First-principles data

La₃AlO (Cmcm), Zr_La (15-fold site), site fraction 1/18 / AM05 (remark: doubtful: it includes the strain energy of another functional's geometry) / ΔE_sub: 0.31 eV